Calculated properties

At the transition-state theory on optB88-vdW//r2SCAN+rVV10 level, the reaction C3H9OSi* + H* → C3H10OSi at a full inhibitor layer of hexamethyldisilazane (bound by SiMe3(NHSiMe3) + H* → SiC3H9* + SiC3H11N; 2.8 per nm²) on amorphous SiO2 surface with an OH density of 4.1 nm⁻² (1.45 nm² cell) (remark: r2SCAN+rVV10 missed its lab check on layers' densities and losses; a lower path may exist; an unconfirmed saddle; one patch of a glass that a learned potential made; the loss may only thin the layer; the slab has a lower form; with estimated vibrations) shows a log10 of the net rate per site in s⁻¹, ignoring competing reactions (150 °C) of -6.0, a log10 of the net rate per site in s⁻¹, ignoring competing reactions (250 °C) of -1.4, a log10 of the net rate per site in s⁻¹, ignoring competing reactions (350 °C) of 1.2 and a log10 of the net rate per site in s⁻¹, ignoring competing reactions (450 °C) of 3.0.

According to transition-state theory on optB88-vdW//r2SCAN+rVV10, the reaction [C2H3O2]* + HfCp2Me2 → Me* + [C2H3O2]Hf(C5H5)2Me* (HfCp2Me2 = bis(cyclopentadienyl)dimethylhafnium) at a full inhibitor layer of acetic acid (bound by AcOH + OH* → C2H3O2* + H2O; 6.7 per nm²), less one molecule per cell, on amorphous HfO2 with 6.7 OH per nm² (1.19 nm² cell, gas at 10 Pa) (remark: not checked against measurements; an unconfirmed saddle; one patch of a glass that a learned potential made; the product can fall back, so it assumes a further step that takes 1 s; with estimated vibrations) has a log10 of the net rate per site in s⁻¹, ignoring competing reactions (150 °C) of -20.3, a log10 of the net rate per site in s⁻¹, ignoring competing reactions (250 °C) of -19.4 and a log10 of the net rate per site in s⁻¹, ignoring competing reactions (350 °C) of -18.7.

At the transition-state theory on rev-vdW-DF2//r2SCAN+rVV10 level, the reaction Ru(EtCp)(NC4H4) → Ru(EtCp)* + NC4H4* (Ru(EtCp)(NC4H4) = (ethylcyclopentadienyl)(pyrrolyl)ruthenium) at a full inhibitor layer of acetic acid (bound by AcOH → C2H3O2* + ½ H2; 7.6 per nm²), less one molecule per cell, on bare Ru(0001) (1.57 nm² cell, gas at 10 Pa) (remark: not checked against measurements; a surface atom is drawn up, over an unknown barrier; an inhibitor lifts off the surface, over an unknown barrier; from a constrained structure, not a true saddle; includes a rearrangement of the surface; the final products' energy is unknown; the inhibitors move aside, over an unknown barrier; with estimated vibrations) shows a log10 of the net rate per site in s⁻¹, ignoring competing reactions (150 °C) of -81.3, a log10 of the net rate per site in s⁻¹, ignoring competing reactions (250 °C) of -66.0 and a log10 of the net rate per site in s⁻¹, ignoring competing reactions (350 °C) of -55.6.

At the transition-state theory on optB88-vdW//r2SCAN+rVV10 level, the reaction RuO4 → RuO4* (in which the surface's Si-N bond parts) at a full inhibitor layer of 1,2,4-triazole (bound by triazole + NH2* → C2H2N3* + NH3; 3.4 per nm²) on amorphous Si3N4 with surface densities of 4.3 NH2 and 4.3 NH per nm² (1.16 nm² cell, gas at 10 Pa) (remark: not checked against measurements; a structure isn't fully relaxed; from a constrained structure, not a true saddle; its edge-sharing tetrahedra may be unusually reactive; one patch of a glass that a learned potential made; the final products' energy is unknown; the slab has a lower form; with estimated vibrations) shows a log10 of the net rate per site in s⁻¹, ignoring competing reactions (150 °C) of -33.0, a log10 of the net rate per site in s⁻¹, ignoring competing reactions (250 °C) of -26.5 and a log10 of the net rate per site in s⁻¹, ignoring competing reactions (350 °C) of -22.1.

At the transition-state theory on rev-vdW-DF2//r2SCAN+rVV10 level, the reaction TiCl4 → TiCl2* + Cl* + Cl* (in which further bonds part too) on clean W(110) (1.13 nm² cell, gas at 10 Pa) (remark: this method missed its lab check on sticking probabilities; an upper limit; no saddle was found; other bonds change too) shows a log10 of the net rate per site in s⁻¹, ignoring competing reactions (150 °C) of 4.3, a log10 of the net rate per site in s⁻¹, ignoring competing reactions (250 °C) of 4.2, a log10 of the net rate per site in s⁻¹, ignoring competing reactions (350 °C) of 4.2 and a log10 of the net rate per site in s⁻¹, ignoring competing reactions (450 °C) of 4.2.

According to transition-state theory on r2SCAN+rVV10, the reaction [C5H7O2]* + MoO2Cl2 → Cl* + [C5H7O2]MoO2Cl* at a full inhibitor layer of acetylacetone (enol) (bound by Hacac + OH* → C5H7O2* + H2O; 3.6 per nm²), less one molecule per cell, on amorphous Al2O3 surface with an OH density of 7.2 nm⁻² (1.11 nm² cell, gas at 10 Pa) (remark: not checked against measurements; a surface atom is drawn up, over an unknown barrier; from a constrained structure, not a true saddle; one patch of a glass that a learned potential made; the product can fall back, so it assumes a further step that takes 1 s; the slab has a lower form; the top may be a constrained point on the way into the layer; with estimated vibrations) has a log10 of the net rate per site in s⁻¹, ignoring competing reactions (250 °C) of -11.0, a log10 of the net rate per site in s⁻¹, ignoring competing reactions (400 °C) of -11.5 and a log10 of the net rate per site in s⁻¹, ignoring competing reactions (550 °C) of -11.8.

At the transition-state theory on r2SCAN+rVV10 level, the reaction Hf(NEtMe)4 → C12H31HfN4* + H* (by C-H scission; Hf(NEtMe)4 = tetrakis(ethylmethylamido)hafnium) at a full inhibitor layer of acetylacetone (enol) (bound by Hacac → C5H7O2* + ½ H2; 2.7 per nm²), less one molecule per cell, on clean Cu(111) (1.48 nm² cell, gas at 10 Pa) (remark: not checked against measurements; a product has no bond to the surface, and might desorb; assumes that the H is carried off; from a constrained structure, not a true saddle; the inhibitors move aside, over an unknown barrier; with estimated vibrations) shows a log10 of the net rate per site in s⁻¹, ignoring competing reactions (150 °C) of -2.6, a log10 of the net rate per site in s⁻¹, ignoring competing reactions (250 °C) of -2.9 and a log10 of the net rate per site in s⁻¹, ignoring competing reactions (350 °C) of -3.1.